Formula & Space group & System & Functional & Remark & Surface energy [J/m2] \\
\hline
rhombohedral Zn4SSe2Te & R3m, #160 & (11-20) surface plane, 8.0 Å film & DFT (PBEsol) & - & 0.33 \\
CdHgS2 & R3m & (11-20) surface, 4.1 Å film & DFT (r2SCAN) & - & 0.29 \\
Sr2Ni4GeSi & P-3m1 & (10-10) surface, 7.0 Å film & hybrid DFT (HSE06) & doubtful: it includes the strain energy of another functional's geometry & 1.39 \\
orthorhombic Sr3GeO & Pnma, #62 & (001) surface plane, 10.6 Å film & DFT (PBEsol) & - & 0.63 \\
cubic Cu3Ge (tricopper germanide) & Pm-3m, #221 & (111) surface plane, 14.8 Å film & PET-OMat-S (machine-learned potential) & - & 0.85 \\
rhombohedral intermetallic BaSrPdAl & R3m, #160 & (11-20) surface plane, 4.4 Å film & HSE03 & doubtful: it includes the strain energy of another functional's geometry & 0.51 \\
KAuCl2 & C2/m & (100) surface, 12.2 Å film & DFT (r2SCAN) & - & 0.08 \\
Ir5Pt & Cmmm & (100) surface, 5.8 Å film & DFT (PBEsol) & - & 3.09 \\